## Al$_{2}$AsSb (R3m)
LDA results
volume: 25.3 Å³ per atom